Simulation summary

With transition-state theory on rev-vdW-DF2//r2SCAN+rVV10, we obtain for the reaction MoCl5 → MoCl4* + Cl* at a full inhibitor layer of C6H6 (bound by C6H6 → C6H5* + ½ H2; 2.7 per nm²) on bare (110) face of tungsten (surface cell area 1.48 nm², p = 10 Pa) (remark: not checked against measurements; each molecule is taken to wait as the bound ion; from a constrained structure, not a true saddle; the inhibitors move aside, over an unknown barrier; the rate leaves out the wait in a deeper state, so may be far too fast; the top may be a constrained point on the way into the layer; with estimated vibrations) a log10 of the reverse rate constant in s⁻¹ (400 °C) of 0.2.
With transition-state theory on optB88-vdW//r2SCAN+rVV10, we obtain for the reaction MoCl5 → MoCl5* (between the inhibitors) at a full inhibitor layer of butanal (bound by butanal → C4H7O* + ½ H2; 5.9 per nm²) on bare (110) face of molybdenum (surface cell area 1.54 nm², p = 10 Pa) (remark: not checked against measurements; each molecule is taken to wait as the bound ion; from a constrained structure, not a true saddle; the inhibitors move aside, over an unknown barrier; the top may be a constrained point on the way into the layer; with estimated vibrations) a log10 of the reverse rate constant in s⁻¹ (400 °C) of 4.4.
With transition-state theory on r2SCAN+rVV10, we obtain for the reaction RuO4 → RuO3* + O* at a full inhibitor layer of trichloro(propyl)silane (bound by Si(nPr)Cl3 → SiC3H7Cl2* + Cl*; 1.7 per nm²) on bare TiN(100) (1.78 nm² cell, gas at 10 Pa) (remark: not checked against measurements; with estimated vibrations) a log10 of the reverse rate constant in s⁻¹ (250 °C) of 7.9.
With transition-state theory on optB88-vdW//r2SCAN+rVV10, we obtain for the reaction AlH3(NMe3) → AlH2(NMe3)* + H* (AlH3(NMe3) = trihydrido(trimethylamine)aluminium) at a full inhibitor layer of aniline (bound by aniline → C6H6N* + ½ H2; 1.9 per nm²) on bare (0001) face of ruthenium (surface cell area 1.57 nm², p = 10 Pa) (remark: not checked against measurements; no path to this product was searched; with estimated vibrations) a log10 of the reverse rate constant in s⁻¹ (250 °C) of 12.7.
Calculations on the reaction O-H* + Hf(MeCp)2Me2 → O-Hf(MeCp)2Me* + CH4 (Hf(MeCp)2Me2 = dimethylbis(methylcyclopentadienyl)hafnium) at a full inhibitor layer of (dimethylamino)trimethylsilane (bound by SiMe3(NMe2) + H* → SiC3H9* + C2H7N; 2.8 per nm²) on amorphous SiO2 with 4.1 OH per nm² (1.45 nm² cell, gas at 10 Pa) with transition-state theory on r2SCAN+rVV10 (remark: not checked against measurements; a spectator ligand has slipped on or left its metal; from a constrained structure, not a true saddle; one patch of a glass that a learned potential made; the slab has a lower form; with estimated vibrations) yield a log10 of the reverse rate constant in s⁻¹ (250 °C) of 3.1.
With transition-state theory on ωB97M-V//r2SCAN+rVV10, we obtain for the reaction [C5H7O2]* + HfCl4 → Cl* + [C5H7O2]HfCl3* at a full inhibitor layer of acetylacetone (enol) (bound by Hacac + OH* → C5H7O2* + H2O; 3.3 per nm²) on OH-terminated amorphous HfO2 (6.7 OH nm⁻²) (surface cell area 1.19 nm², p = 10 Pa) (remark: not checked against measurements; from a constrained structure, not a true saddle; in the adsorbed product the ligand only bridges to the surface; one patch of a glass that a learned potential made; the top may be a constrained point on the way into the layer; with estimated vibrations) a log10 of the reverse rate constant in s⁻¹ (250 °C) of 0.7.
Calculations on the reaction [C6H5N]H* + Mo(NtBu)2(NMe2)2 → [C6H5N]Mo(NtBu)2(NMe2)* + HNMe2 (Mo(NtBu)2(NMe2)2 = bis(tert-butylimido)bis(dimethylamido)molybdenum) at a full inhibitor layer of aniline (bound by aniline + OH* → C6H6N* + H2O; 4.5 per nm²), less one molecule per cell, on OH-terminated amorphous Al2O3 (7.2 OH nm⁻²) (surface cell area 1.11 nm², p = 10 Pa) with transition-state theory on ωB97M-V//r2SCAN+rVV10 (remark: not checked against measurements; one patch of a glass that a learned potential made; the slab has a lower form; with estimated vibrations) yield a log10 of the reverse rate constant in s⁻¹ (250 °C) of 9.2 and a log10 of the reaction probability per collision (250 °C) of -24.3.
Calculations on the reaction N-H* + SiPh(OMe)3 → N-SiPh(OMe)2* + MeOH (SiPh(OMe)3 = trimethoxy(phenyl)silane) on a-Si3N4 surface bearing 4.3 NH2 groups and 4.3 NH groups per nm² (surface cell area 1.16 nm², p = 10 Pa) with transition-state theory on HSE06-D3(BJ)//r2SCAN+rVV10 (remark: r2SCAN+rVV10 missed its lab check on sticking probabilities; its edge-sharing tetrahedra may be unusually reactive; one patch of a glass that a learned potential made; the slab has a lower form) yield a log10 of the reverse rate constant in s⁻¹ (250 °C) of 2.9 and a log10 of the reaction probability per collision (250 °C) of -9.6.
Calculations on the reaction O-H* + Hf(MeCp)2Me(OMe) → O-Hf(MeCp)2(OMe)* + CH4 (Hf(MeCp)2Me(OMe) = methoxo(methyl)bis(methylcyclopentadienyl)hafnium) on OH-terminated amorphous Ta2O5 (4.7 OH nm⁻²) (surface cell area 1.27 nm², p = 10 Pa) with transition-state theory on rev-vdW-DF2//r2SCAN+rVV10 (remark: this method missed its lab check on sticking probabilities; one patch of a glass that a learned potential made; the slab has a lower form) yield a log10 of the reverse rate constant in s⁻¹ (250 °C) of -7.4 and a log10 of the reaction probability per collision (250 °C) of 0.0.
Calculations on the reaction HfCp(NMe2)3 → C11H22HfN3* + H* (by C-H scission; HfCp(NMe2)3 = (cyclopentadienyl)tris(dimethylamido)hafnium) at a full inhibitor layer of methanethiol (bound by MeSH → CH3S* + ½ H2; 6.1 per nm²), less one molecule per cell, on bare (111) face of copper (surface cell area 1.48 nm², p = 10 Pa) with transition-state theory on rev-vdW-DF2//r2SCAN+rVV10 (remark: not checked against measurements; a product has no bond to the surface, and might desorb; an unconfirmed saddle; the inhibitors move aside, over an unknown barrier; with estimated vibrations) yield a log10 of the reverse rate constant in s⁻¹ (250 °C) of 11.7.
With transition-state theory on r2SCAN+rVV10, we obtain for the reaction [C6H6N]* + MoCl5 → Cl* + [C6H6N]MoCl4 at a full inhibitor layer of aniline (bound by aniline + OH* → C6H6N* + H2O; 4.2 per nm²) on Cu2O(100) with 5.6 bridging OH/nm² (model of native copper oxide) (surface cell area 1.43 nm², p = 10 Pa) (remark: not checked against measurements; a surface atom is drawn up, over an unknown barrier; from a constrained structure, not a true saddle; in the adsorbed product the ligand only bridges to the surface; its electronic state is in doubt; other bonds change too; with estimated vibrations) a log10 of the reverse rate constant in s⁻¹ (400 °C) of 6.1.